A sheet of Hf2SeS3 was studied in HSE03, where its ionization potential equals 6.49 eV.

Within PBE+D3, S_Se⁰ in CdZnSSe (space group P3m1) (+1% biaxial epitaxial strain on (0001) (ordered-phase indexing), 36-atom simulation cell, elemental phases as reference) (remark: doubtful: it includes the strain energy of another functional's geometry) is found to have a formation energy of -0.14 eV.

Cu_Ni in LuNi2B2C (space group I4/mmm) (with 25% copper) was studied in PBE (remark: doubtful: the average over energy may be far from the value at the Fermi level itself, and can even change the other way), where its density of states within about 0.4 eV of the Fermi level equals 0.453 states/eV per atom.

The (11-20) surface plane of CuPt-ordered InAlP2 (space group R3m) (t_film = 4.0 Å) was studied in MACE-MPA-0 (machine-learned potential), where its surface energy equals 0.57 J/m2.

Within PBE+D3(BJ), Cd3HgSe2S2 (space group Pm) (remark: doubtful: it includes the strain energy of another functional's geometry) is found to have a formation energy of -0.49 eV/atom.

A sheet of Ga4SeS3 (space group Cm) (1 layer) was studied in PBEsol+D3(BJ), where its electron effective mass equals 0.21 m_e.

Within LDA, the (11-20) surface plane of AlGa2As3 (space group P3m1) (t_film = 10.0 Å) is found to have an ionization potential of 5.11 eV.

Within PBE+D3(BJ), InAlN2 (space group Cm) (remark: doubtful) is found to have a hole mass (harmonic mean over directions) of 0.494 m_e.

The (010) surface plane of InGaAlSb3 (space group Cm) (t_film = 6.6 Å) was studied in PBEsol (remark: doubtful: the gap is so narrow that the bands may be crossed or inverted), where its calculated smallest direct gap equals 0.276 eV.

tetragonal BaTiO3 (space group P4mm) was studied in PBEsol (remark: doubtful), where its lattice constant c equals 4.069 Å. As measured, it has a = 3.99, c = 4.04 Å (tetragonal perovskite).

Sn3SiGe4 (space group P-43m) was studied in PBE+D3(BJ), where its density of states within about 0.4 eV of the Fermi level equals 0.070 states/eV per atom.

B_Al in CoNi3Al4 (space group Im-3m) (on 1 of 16 sublattice sites) was studied in r²SCAN (remark: doubtful: it includes the strain energy of another functional's geometry), where its substitution energy equals 3.32 eV.

Within PBEsol, Cu2NiSn (space group Pmn21) is found to have a density of states within about 0.2 eV of the Fermi level of 0.439 states/eV per atom.

Within PBEsol, the (0001) surface plane of Ag3Cd (space group P63/mmc) (t_film = 9.6 Å) is found to have a mean distance to the nearest neighbour of 2.880 Å, a distance between the film's outermost nuclei of 7.365 Å and a shortest distance between two atoms of 2.869 Å.

Within PBEsol, a (0001)-oriented slab of Co (≈8-Å-thick layer) is found to have a magnetic moment of 1.65 μB/atom.

The (11-20) surface of Al2NP (space group R3m) (8.6 Å film) was studied in HSE06+D3(BJ), where its electron affinity equals 4.00 eV.